First-principles data

Q: What does r²SCAN give for MgPdO₃ (R3c)?
A: The avg. on-site spring constant k of Mg is 188 N/m, the avg. on-site spring constant k of Pd is 520 N/m and the avg. on-site spring constant k of O is 232 N/m.

Task: estimate the r²SCAN result for HfTiO₄ (P1̄).
Answer: avg. on-site spring constant k of Hf 348 N/m, avg. on-site spring constant k of Ti 372 N/m and avg. on-site spring constant k of O 229 N/m

Q: What does r²SCAN give for triplite LiCu(SO₄)F?
A: The avg. on-site spring constant k of Li is 39 N/m, the avg. on-site spring constant k of Cu is 213 N/m, the avg. on-site spring constant k of S is 1216 N/m, the avg. on-site spring constant k of O is 370 N/m and the avg. on-site spring constant k of F is 111 N/m.

Q: What does r2SCAN+rVV10 give for Ba2HI2F (P-4m2)?
A: The avg. on-site spring constant k of Ba is 77 N/m, the avg. on-site spring constant k of H is 36 N/m, the avg. on-site spring constant k of I is 44 N/m and the avg. on-site spring constant k of F is 51 N/m.

Task: estimate the r²SCAN result for La2PN (P2/c).
Answer: avg. on-site spring constant k of La 139 N/m, avg. on-site spring constant k of P 99 N/m and avg. on-site spring constant k of N 94 N/m

Task: estimate the r²SCAN result for Nb6AlTe (Pm-3).
Answer: avg. on-site spring constant k of Nb 142 N/m, avg. on-site spring constant k of Al 122 N/m and avg. on-site spring constant k of Te 180 N/m

Q: What does r2SCAN+U+rVV10 give for Mg₃CoCl₈ (R3̄m)?
A: The avg. on-site spring constant k of Mg is 100 N/m, the avg. on-site spring constant k of Co is 104 N/m and the avg. on-site spring constant k of Cl is 82 N/m.

Q: What does r2SCAN+rVV10 give for MgAl₂Cl₈ (C2/c)?
A: The avg. on-site spring constant k of Mg is 90 N/m, the avg. on-site spring constant k of Al is 265 N/m and the avg. on-site spring constant k of Cl is 101 N/m.